DFT results

1. aluminum nitride (AlN), interstitial N (N_{i}), charge +1, spin 1, about Cs symmetry, nucleus: Al with 4 N at 1.85 to 1.92 Å, 1.92 Å from the atom with the most spin: DFT-HSE06 (remark: the isotropic part lacks core polarization) ²⁷Al isotropic hyperfine coupling constant 19.6 MHz, ²⁷Al anisotropic hyperfine constant b (A∥ = a + 2b) 4.30 MHz
2. theta-Al2O3 (space group C2/m), vacancy of O, charge +1, spin 1/2, on the O site with 3 Al at a mean 1.83 Å, about Cs symmetry, nucleus: Al with 3 O at 1.74 to 1.77 Å, with the most spin: r2SCAN on HSE06 geometries (remark: this charge is never the stable one; the isotropic part lacks core polarization) ²⁷Al isotropic hyperfine coupling constant 463 MHz, ²⁷Al anisotropic hyperfine constant b (A∥ = a + 2b) 27.8 MHz